Calculated properties

1. Rb2TeSe4 in #12: HSE06 calculated E_g^dir 1.79 eV, calculated E_g (with SOC) 1.62 eV, calculated smallest same-k valence-to-conduction gap with SOC 1.76 eV
2. FrCuThS3 in Cmcm: HSE06 calculated E_g^dir 2.95 eV, calculated E_g (with SOC) 2.92 eV, calculated smallest same-k valence-to-conduction gap with SOC 2.95 eV
3. Fr2AuAsCl6 in Fm-3m: HSE06 calculated E_g^dir 2.24 eV, calculated E_g (with SOC) 0.72 eV, calculated smallest same-k valence-to-conduction gap with SOC 2.14 eV
4. Pb2CeFeO6 in #146: HSE06 calculated E_g^dir 1.27 eV, calculated E_g (with SOC) 0.91 eV
5. SeO2 in P42/mbc: GW (G₀W₀@r2SCAN) calculated E_g^dir 6.10 eV, spectral weight of the quasiparticle peak at the VBM 0.76, quasiparticle residue at the bottom of the conduction band 0.81, calculated E_g (with SOC) 5.81 eV, calculated smallest same-k valence-to-conduction gap with SOC 6.09 eV
6. γ-Y2Si2O7 in P21/c: GW (G₀W₀@r2SCAN) calculated E_g^dir 7.86 eV, spectral weight of the quasiparticle peak at the VBM 0.79, quasiparticle residue at the bottom of the conduction band 0.86, calculated E_g (with SOC) 7.77 eV, calculated smallest same-k valence-to-conduction gap with SOC 7.86 eV
7. NaBi2ScO6 in #146: HSE06 calculated E_g^dir 1.78 eV, calculated E_g (with SOC) 1.70 eV, calculated smallest same-k valence-to-conduction gap with SOC 1.73 eV
8. Rb2MnTe2 in #72: HSE06 calculated E_g^dir 3.30 eV, calculated E_g (with SOC) 2.99 eV
9. CaAlTaO5 in #15: GW (G₀W₀@r2SCAN) calculated E_g^dir 6.48 eV, spectral weight of the quasiparticle peak at the VBM 0.77, quasiparticle residue at the bottom of the conduction band 0.82, calculated E_g (with SOC) 6.33 eV, calculated smallest same-k valence-to-conduction gap with SOC 6.43 eV
10. RbTlZnI4 in P21/m: r2SCAN+rVV10 calculated E_g^dir 3.38 eV, calculated E_g (with SOC) 2.89 eV
11. CsRb2CuO2 in #58: HSE06 calculated E_g^dir 3.08 eV, calculated E_g (with SOC) 3.02 eV
12. spinel ZnSc2O4: HSE06 calculated E_g^dir 4.88 eV, calculated E_g (with SOC) 4.88 eV
13. Ag2PdF8 in P21/c: HSE06 calculated E_g^dir 2.37 eV
14. Ti2N2S in #164: HSE06 calculated E_g^dir 1.38 eV, calculated E_g (with SOC) 0.29 eV, calculated smallest same-k valence-to-conduction gap with SOC 1.38 eV
15. YAg2InO4 in P-3m1: HSE06 calculated E_g^dir 2.96 eV, calculated E_g (with SOC) 2.05 eV
16. KCdAs in #129: HSE06 calculated E_g^dir 0.90 eV, calculated E_g (with SOC) 0.81 eV
17. ZnNiAlO4 in #15: HSE06 calculated E_g^dir 2.18 eV
18. C15H15F2N3O4S in #2: HSE06 calculated E_g^dir 2.93 eV, calculated E_g (with SOC) 2.91 eV
19. Rb3KRh2O6 in C2/m: HSE06 calculated E_g^dir 2.14 eV
20. La6MgSn2S14 in #143: HSE06 calculated E_g^dir 3.28 eV, calculated E_g (with SOC) 3.01 eV, calculated smallest same-k valence-to-conduction gap with SOC 3.26 eV
21. Ag3Rh(PO4)2 in #12: HSE06 calculated E_g^dir 3.39 eV, calculated E_g (with SOC) 2.96 eV
22. Ag2ClF2 in #70: r²SCAN calculated E_g^dir 0.20 eV
23. FrSbCl4 in C2/m: HSE06 calculated E_g^dir 4.65 eV, calculated E_g (with SOC) 4.24 eV, calculated smallest same-k valence-to-conduction gap with SOC 4.47 eV
24. CaHI2 in C2/m: HSE06 calculated E_g^dir 5.02 eV, calculated E_g (with SOC) 4.62 eV, calculated smallest same-k valence-to-conduction gap with SOC 4.66 eV
25. Rb3PuSb2Te6 in #12: HSE06 calculated E_g^dir 1.90 eV
26. BaSr3Sb2O in #107: HSE06 calculated E_g^dir 1.34 eV, calculated E_g (with SOC) 1.13 eV, calculated smallest same-k valence-to-conduction gap with SOC 1.13 eV
27. C3H8N4O2S in P21/c: r2SCAN+rVV10 calculated E_g^dir 3.58 eV
28. RbKGeBr4 in #107: HSE06 calculated E_g^dir 1.54 eV, calculated E_g (with SOC) 1.47 eV
29. Sc3Au3Sb4 in I-43d: HSE06 calculated E_g^dir 1.05 eV, calculated E_g (with SOC) 0.77 eV, calculated smallest same-k valence-to-conduction gap with SOC 0.93 eV
30. ZnCo4O8 in #12: HSE06 calculated E_g^dir 2.40 eV
31. sanguite (potassium trichlorocuprate(II)) in #14: HSE06 calculated E_g^dir 2.99 eV
32. RbTlCl2 in #123: r2SCAN+rVV10 calculated E_g^dir 3.17 eV, calculated E_g (with SOC) 2.25 eV